Simulation summary

Na₁₄Cd₃Sb₄O₂₀ (P-1), element: Na by r2SCAN -> binding energy of the loosest Na atom 1.10 eV, voltage for the loosest Na atom 1.10 V, volume that the loosest Na atom takes up 17.0 Å³, voltage at which the first Na leaves 1.10 V
ilmenite-type NaNbO3 (R-3), element: Na by PBEsol -> binding energy of the loosest Na atom 5.14 eV, voltage for the loosest Na atom 5.14 V, volume that the loosest Na atom takes up -6.7 Å³, change of the cell's net moment with one Na atom removed 1 μB, voltage at which the first Na leaves 5.14 V